[PBE+D3(BJ)] HfSnSe2S2 (Cm): volume = 23.8 Å³/atom